Simulation summary

amorphous tantalum aluminum oxide (Al/(Ta+Al) = 0.26)
functional: r2SCAN
remark: a learned potential made the glass
zero-frequency dielectric constant: 14.085

a-B-N (46 at.% N, balance B, 2.716 g/cc)
functional: r²SCAN+rVV10
remark: a learned potential made the glass
clamped-ion relative permittivity: 5.58
zero-frequency dielectric constant: 9.66